Computed values

zinc-blende GaAs (space group F-43m), Si on As's site next to interstitial H, charge 0, nearly C3v symmetry, local vibrational mode: the 3rd highest of 6, mainly a stretch of Ga-Si; DFT (r2SCAN); harmonic vibrational frequency: 410 cm^-1; harmonic frequency calculated in the 64-atom host supercell with one k-point: 413 cm^-1; ω_harm (defect H → D): 408 cm^-1; harmonic LVM frequency ω with ³⁰Si instead of ²⁸Si as the defect Si atom: 399 cm^-1